Simulation summary

1. Pt2Pd9Ag in P4/mmm, neutral O interstitial, 24-atom cell, from the pure elements: LDA (remark: doubtful: it includes the strain energy of another functional's geometry) formation enthalpy 0.11 eV
2. tetragonal VNi6Si in P4/mmm, no. 123, neutral antisite vanadium on the Ni sublattice (next to 8 Ni, 2 Si and 2 V), vs. pure elements, 32 atoms/cell: PET-OMat-S (machine-learned potential) formation enthalpy 0.46 eV
3. tetragonal LaCu2GeSi in I4mm, no. 107, neutral antisite Cu on the La sublattice, vs. pure elements, 25 atoms/cell: PBEsol formation enthalpy 4.92 eV
4. tetragonal SrCrF4 in I4/mcm, no. 140, neutral antisite Cr on the Sr sublattice, vs. pure elements, 24 atoms/cell: r2SCAN formation enthalpy 5.76 eV